Calculated properties

HfTiNbSi6 in Cm, neutral Si vacancy (next to 4 Hf, 1 Nb and 4 Si), 36-atom cell by r2SCAN-L → density of electronic states g(E) within roughly 0.4 eV on either side of the Fermi level 0.636 states/eV per atom
V₂Sn₂PtSe₁₀ in Cm by r2SCAN+rVV10 → density of electronic states g(E) within roughly 0.4 eV on either side of the Fermi level 0.470 states/eV per atom, spin polarization ratio near the Fermi energy 48.31 %, largest local magnetic moment (spin contribution) 1.625 μ_B
AuLa₂Sb₄ in P-4m2 by PBEsol → density of electronic states g(E) within roughly 0.4 eV on either side of the Fermi level 0.471 states/eV per atom
InCuMg₄ in C2/c by optB88-vdW → density of electronic states g(E) within roughly 0.4 eV on either side of the Fermi level 0.364 states/eV per atom